When interstitial Hf in diamond-cubic Ge (Fd-3m) (in the lowest form on its migration path) is calculated with DFT-r2SCAN (remark: this method missed its lab check), the relaxation volume in charge state +2 with the Fermi level at the valence band maximum is 24.2 Å³ and the relaxation volume of the defect with charge +2, electron chemical potential at the CBM is 39.1 Å³.
We ran r2SCAN (VASP) on substitutional In on the Al site at the (111) intrinsic stacking fault in Al (No. 225) and found that its relaxation volume Ω_rel in the bulk-like region distant from the fault is 9.6 Å³.
When F on O's site next to a vacancy of O in monoclinic HfO2 (P21/c) (in its lowest form at each charge) is calculated with DFT-HSE06 (remark: the pair may not be bound; not checked against measurements), the relaxation volume in charge state +2 with the Fermi level at the valence band maximum is -0.8 Å³ and the relaxation volume of the defect with charge +2, electron chemical potential at the CBM is -0.7 Å³.
We ran DFT-PBEsol on interstitial P in 4H-SiC (No. 186) (lowest-energy structure on the migration pathway) (remark: a rival form or path lies close; not checked against measurements) and found that its relaxation volume in charge state -1 with the Fermi level at the valence band maximum is 22.3 Å³ and its relaxation volume of the defect with charge -1, electron chemical potential at the CBM is 22.2 Å³.
When Ca incorporated on the Ga sublattice in hexagonal GaN (lowest-energy configuration for each charge state) is calculated with HSEsol (remark: not checked against measurements), the relaxation volume in charge state -1 with the Fermi level at the valence band maximum is 10.8 Å³, the relaxation volume of the defect with charge -1, electron chemical potential at the CBM is 4.9 Å³, the rate of change of the formation energy with equibiaxial tensile strain in (001), charge -1, Fermi level at the top of the valence band is -221 meV/% and the linear coefficient of E_f(ε) for uniaxial stress in the [100] direction, ε > 0 in tension, charge state -1, ε_F at the VBM is -74 meV/%.
When interstitial F in AlSc (No. 221) (F at its preferred site, with 2 Al and 4 Sc in its coordination shell) is calculated with DFT-r2SCAN (remark: rough, from a coarse k-mesh), the V_rel is 5.0 Å³.
We ran DFT-r2SCAN on interstitial F in NiSi2 (Fm-3m) (in the lowest form on its migration path) (remark: not checked against measurements) and found that its V_rel is 5.4 Å³.
When interstitial Sb in zinc-blende SiGe (ordered alloy, lowest-energy configuration along the migration path) is calculated with DFT-PBEsol (remark: a rival form or path lies close; not checked against measurements), the relaxation volume in charge state -1 with the Fermi level at the valence band maximum is 24.0 Å³ and the relaxation volume of the defect with charge -1, electron chemical potential at the CBM is 27.1 Å³.
We ran DFT-r2SCAN on Ga on a lattice site in Mo (No. 229) and found that its defect relaxation volume (216-site supercell) is -1.4 Å³, its shortest defect–Mo distance is 2.76 Å and its Bader net charge of the gallium atom forming the defect is -0.21 e.
We ran DD-r2SCAN on a vacancy complexed with B on a lattice site in c-Si (lowest-energy configuration for each charge state) and found that its relaxation volume in charge state +1 with the Fermi level at the valence band maximum is -16.6 Å³, its relaxation volume of the defect with charge +1, electron chemical potential at the CBM is -19.3 Å³, its rate of change of the formation energy with equibiaxial tensile strain in (001), charge +1, Fermi level at the top of the valence band is 130 meV/%, its dE_f/dε for uniaxial stress ∥ [110] (ε > 0 in tension, q = +1, E_F = E_VBM, min. over orientations) is 13 meV/% and its max. dE_f/dε over orientations (uniaxial stress ∥ [110], tensile ε > 0, q = +1, E_F = E_VBM) is 109 meV/%.
When interstitial Li in cubic BAs (No. 216) (lowest-energy structure on the migration pathway) is calculated with DFT-PBEsol (remark: not checked against measurements), the relaxation volume in charge state +1 with the Fermi level at the valence band maximum is 7.4 Å³ and the relaxation volume of the defect with charge +1, electron chemical potential at the CBM is 6.2 Å³.
When S incorporated on the N sublattice in BN (No. 216) (lowest-energy configuration for each charge state) is calculated with DFT-HSE06 (remark: not checked against measurements), the relaxation volume in charge state +1 with the Fermi level at the valence band maximum is 9.2 Å³, the relaxation volume of the defect with charge +1, electron chemical potential at the CBM is 9.7 Å³, the rate of change of the formation energy with equibiaxial tensile strain in (001), charge +1, Fermi level at the top of the valence band is -360 meV/% and the linear coefficient of E_f(ε) for uniaxial stress in the [110] direction, ε > 0 in tension, charge state +1, ε_F at the VBM is -182 meV/%.